Simulation summary

Pt<sub>2</sub>NbAl [P4/mmm, #123] by LAK -> energy of formation -0.86 eV/atom
PdRuO<sub>2</sub> [R-3m, #166] by DFT (PBEsol) -> energy of formation -0.60 eV/atom
InSr<sub>2</sub>SbO<sub>6</sub> [C2/m, #12] by r2SCAN meta-GGA -> energy of formation -2.42 eV/atom
AlTaHf<sub>2</sub> [P4/mmm, #123] by r2SCAN meta-GGA -> energy of formation -0.17 eV/atom
AlCuY<sub>2</sub> [Fm-3m, #225] by RPA@r²SCAN -> energy of formation -0.33 eV/atom
ZnCaCl<sub>4</sub> [I4<sub>1</sub>/a, #88] by PET-MAD-S 1.6 (machine-learned potential) -> energy of formation -2.06 eV/atom
Al<sub>4</sub>PAs<sub>2</sub>Sb [P-42m, #111] by DFT (PBEsol) -> energy of formation -0.36 eV/atom
SnInAuPd<sub>3</sub> [P3m1, #156] by WC (remark: doubtful: it includes the strain energy of another functional's geometry) -> energy of formation -0.43 eV/atom
Be<sub>2</sub>RbBO<sub>3</sub>F<sub>2</sub> [R32, #155] by DFT (PBEsol) -> energy of formation -2.89 eV/atom
Cu<sub>3</sub>AgCo [R3m, #160] by MACE-MPA-0 (machine-learned potential) -> energy of formation 0.19 eV/atom
La6Sb3SeS2 [C2/m] by DFT (PBEsol) -> energy of formation -1.65 eV/atom
CsSn2F5 [I4/mmm] by PET-MAD-S 1.6 (machine-learned potential) -> energy of formation -2.55 eV/atom
Cu<sub>3</sub>Pt<sub>2</sub> [R-3m, #166] by vdW-DF3-opt1 -> energy of formation -0.11 eV/atom
Pd<sub>3</sub>Rh<sub>2</sub> [I4/mmm, #139] by DFT-LDA (remark: doubtful: it includes the strain energy of another functional's geometry) -> energy of formation 0.11 eV/atom
WAlSe4 [C2/m] by DFT (PBEsol) -> energy of formation -0.45 eV/atom
Ra<sub>3</sub>BaF<sub>8</sub> [Pm-3m, #221] by SCAN (remark: doubtful: it includes the strain energy of another functional's geometry) -> energy of formation -4.13 eV/atom